Computed values

When Zr2Ga2Al [C2/m] is calculated with r2SCAN (remark: metallic, and in good metals electrons carry most of the heat), the Pugh ratio (K/G) is 1.59, the longitudinal speed of sound is 5.90 km s⁻¹, the transverse acoustic velocity is 3.45 km s⁻¹, the average elastic wave velocity vm is 3.82 km s⁻¹, the Debye temperature is 432 K and the minimum lattice contribution to the thermal conductivity is 1.0 W/mK. When Pd2Au2Zn5 [P-1] is calculated with r2SCAN (remark: metallic, and in good metals electrons carry most of the heat), the Pugh ratio (K/G) is 3.96, the longitudinal speed of sound is 3.89 km s⁻¹, the transverse acoustic velocity is 1.69 km s⁻¹, the average elastic wave velocity vm is 1.91 km s⁻¹, the Debye temperature is 231 K and the minimum lattice contribution to the thermal conductivity is 0.67 W/mK.